tetragonal F8Li2UY (space group I-4, tetragonal) was studied in r2SCAN+U, where its me* (∥ ab) equals 14 m_e and its me*[001] equals 14 m_e.
Within r2SCAN+rVV10, orthorhombic C14H10N6S4Zn (space group P2_12_12, orthorhombic) is found to have a dNN(N–H) of 1.03 angstrom, a dNN(C–H) of 1.08 angstrom, a dNN(C–N) of 1.17 angstrom, a C–C nearest-neighbor distance of 1.38 angstrom, a dNN(C–S) of 1.62 angstrom and a dNN(Zn–N) of 1.94 angstrom.
Within r2SCAN, Sc2MgS (space group R-3m) is found to have a reflectance dip wavelength of 700 nm and a dip reflectivity R_dip of 48 %.
Within r2SCAN+rVV10, C32H20Cl4F6N4NiS2 (space group P-1) is found to have a mean atomic volume of 11.8 Å³ per atom.